Calculated properties

At the LDA level, Mn substituting for Cu at the (211) twin boundary in θ-CuAl2 (solute coverage 1.36 atoms/nm²) (remark: may include another fault beside the boundary; the functionals differ on the solute's moment) shows a magnetic moment of the Mn solute of 1.09 μB.